First-principles data

| formula | space group | method | mass density [g/cc] | energy relative to competing phases [meV per atom] | E_coh per atom [eV atom⁻¹] | density of states at the Fermi level [per eV per atom] |
|---|---|---|---|---|---|---|
| orthorhombic Mn2Ni3Sb3Ti | #44 | DFT (r2SCAN) | 7.48 | -12 | 4.12 | 0.22 |